First-principles data

## ScPt5Zn4 intermetallic (P4/mmm), (110) surface, film 4.1 angstroms in thickness
PET-OMAD-S (machine-learned potential) results
γ_surf: 1.56 J m⁻²

## indium gallium aluminum antimonide In2GaAlSb4 (Pm), point defect Va_Al[0] (site 1 of 2), vs. pure elements, 32 atoms/cell
HSE06 results
remark: doubtful: it includes the strain energy of another functional's geometry
energy of formation: 3.15 eV

## Ti2InS (R3m), (11-20) surface, 5.0 Å film
HSE06 results
work function Φ: 3.70 eV

## Fe13Ga9 (C2/m)
r²SCAN results
lattice parameter along the a axis: 9.973 Å
unit-cell parameter b: 8.133 Å
c: 8.603 Å

## CdO6Sb2 (P-31m), point defect As_Sb, 1 of 6 replaced
vdW-DF results
remark: doubtful: it includes the strain energy of another functional's geometry
substitution energy E_sub: 0.91 eV

## Co5NiAgCu intermetallic (P2)
r2SCAN+rVV10 results
DOS near EF (about ±0.4 eV): 0.834 states/eV per atom
degree of spin polarisation around EF: -68.19 %
largest local spin magnetic moment μ_spin: 2.073 Bohr magnetons

## Ta3W2Mo (P4/mmm), (110) surface, 4.5 Å film
GGA-PBEsol results
DOS near EF (about ±0.2 eV): 1.280 states/eV per atom

## Al5As2P2Sb(010) surface (Cm), film 8.0 angstroms in thickness
BEEF-vdW results
remark: doubtful: it includes the strain energy of another functional's geometry
γ_surf: 0.76 J m⁻²